{"compound": "PbSbAsO6(11-20) slab", "space_group": "No. 149", "system": "7.7 Å thick", "method": "PBEsol", "ionization energy [eV]": 7.23}
{"compound": "L12 Fe3Pd(111) slab", "system": "6.5 Å thick", "method": "EAM (force field)", "surface energy [J/m2]": 1.44}
{"compound": "α-cobalt(0001) slab", "system": "12.1 Å thick", "method": "PBE", "mean distance to the nearest neighbour [Å]": 2.436, "distance between the film's outermost nuclei [Å]": 10.01, "shortest distance between two atoms [Å]": 2.426}
{"compound": "gamma-Si3N4", "space_group": "Fd-3m", "system": "In substituting for Si (6-fold site), 1 in 12", "method": "PBE+D3", "remark": "doubtful", "net spin moment of the cell [μB]": 0.455, "largest spin moment on one atom [μB]": 0.085}